Formula	Symmetry	System	Method	Remark	Result
Ta3Co2Mo4	P-3m1	on the lattice of Ta3W2Mo4	DFT-PBEsol	-	D(E) averaged from about 0.2 eV below to about 0.2 eV above E_F 1.011 states/eV per atom; electron spin polarization in an energy window around E_F 18.38 %; maximum atom-resolved spin moment 1.441 μB
CAl4I6O	R3m	-	HSEsol	-	computed band gap E_g 2.28 eV
Mn8Ge	I4/mmm	-	SevenNet-0 (machine-learned potential)	-	mean atomic volume 11.3 Å³/atom
Rh6CoTa	P4/mmm	-	SevenNet-l3i5 (machine-learned potential)	-	formation energy -0.27 eV per atom
SnAg2MgSe4	I-42m	biaxially strained by +1.5% in the (110) plane, cell otherwise fixed	mBJ	-	computed direct band gap 0.935 eV
ZrNbGe	I4/mmm	-	MACE-MPA-0 (machine-learned potential)	-	bulk modulus B 151 GPa
Zn2AgMgSe4	P1	-	rVV10	doubtful: it includes the strain energy of another functional's geometry	total-energy difference E − E(ordered I-42m) -6.510 meV atom⁻¹
Sc4YN5	R-3m	-	MACE-MPA-0 (machine-learned potential)	without LO-TO splitting	highest-frequency Γ mode without LO–TO splitting 628 1/cm